DFT results

We ran RPBE on trinickel aluminide [Pm-3m] (L1₂, (111) plane, [-1-12] shear direction, other stresses zero) (remark: not checked against measurements; in PBEsol an instability sets in before the peak) and found that its engineering shear strain at the peak stress is 28 %.

We ran DFT-PBEsol on palladium monosilicide [Pnma] (structure type MnP, b < a < c, shear plane (010), shear direction [100], all other σ$_{ij}$ = 0) (remark: not checked against measurements) and found that its engineering shear strain at the peak stress is 19.1 %.

When equiatomic iron-cobalt [Pm-3m] (under (112)[-1-11] shear, all other stress components relaxed) is calculated with DFT-r2SCAN (remark: not checked against measurements), the engineering shear strain at the peak stress is 22.3 %.

When zinc telluride [F-43m] (under (111)[-1-12] shear, all other stress components relaxed) is calculated with DFT-r2SCAN (remark: not checked against measurements), the engineering shear strain at the peak stress is 31.5 %.

When molybdenum disilicide [P6$_{2}$22] (C40 crystal, shear plane (0001), shear direction [01-10], cell otherwise free to relax) is calculated with DFT-PBEsol (remark: not checked against measurements; treated as a metal, though r2SCAN gives it a small gap), the engineering shear strain at the peak stress is 21 %.